Simulation summary

crystal & case & theory & remark & equivalent sphere diameter below which it is more stable than the wurtzite (P63mc) phase (at that phase's density) [nm] \\
\hline
Wulff-shaped particle of rock salt (Fm-3m) ZnO & water chemical potential of -1.5 eV referenced to the isolated H2O molecule at 0 K, from bulk and surface energies alone & r2SCAN on r2SCAN+rVV10 geometries & the same calculation in r2SCAN+rVV10 missed its lab check; rough under about 2 nm & 1.8 \\